crystal; space group; case; functional; electron affinity χ [eV]
(001)-oriented Li3Ba2TaN4 surface; C2/c; 9.6 Å film; DFT-r2SCAN; 0.73